Simulation summary

* YNiGe3 [Cmmm]: r²SCAN vibrational free energy (50 K) 31 meV/atom, vibrational free energy (100 K) 27 meV/atom, vibrational free energy (200 K) 9 meV/atom, vibrational free energy (298 K) -21 meV/atom, vibrational free energy (600 K) -155 meV/atom, vibrational free energy (1000 K) -391 meV/atom
* Ti2O(PO4)2 [C2/m], T/K = 300: r²SCAN frequency below which heat is carried in 100 nm grains (50%) 99 cm-1, frequency below which heat is carried in 100 nm grains (90%) 301 cm-1